Calculated properties

[PBEsol] amorphous SiO2 with 4.1 OH per nm², band of the wag of CH2 bonded to C and Si (mixed with the rock of CH3 bonded to C; one mode per cell) at the reacting site after the step O-H* + Si(nPr)(OMe)3 → O-Si(nPr)(OMe)2* + MeOH, 1.5 nm² cell (remark: such values missed their lab check in r2SCAN+rVV10; one small patch, and a learned potential made the glass; the product may have lower forms): harmonic wavenumber = 1182 1/cm
[r2SCAN+rVV10] otherwise H-covered Si(001)-2×1, with its top layer of Ge, band of the symmetric Ge-B stretch of BH2 bonded to two Ge (one mode per cell) at the reacting site after the step B2H6(g) → BH3* + BH3(g) (at the two atoms of one dimer (bare Ge and bare Ge)), 2.4 nm² cell (remark: the product may have lower forms): harmonic wavenumber = 471 1/cm, harmonic wavenumber after deuteration (H → D) = 444 1/cm
[PBEsol at r2SCAN's lattice] monoclinic HfO2 (P21/c), C on O's site next to interstitial H, charge +3, at a 3-fold site of O, C1 symmetry, local vibrational mode: the 3rd highest of 5, a bend or wag of H across its bond to C: harmonic wavenumber = 1103 1/cm
[HSE06 at r2SCAN's lattice] beta-Si3N4 (P63/m), C on Si's site next to C on Si's site, charge -4, C1 but nearly Cs symmetry, local vibrational mode: the 2nd highest of 5 found about its light atoms (remark: the structure may be metastable in r2SCAN; further local modes may be missing): harmonic wavenumber = 1479 1/cm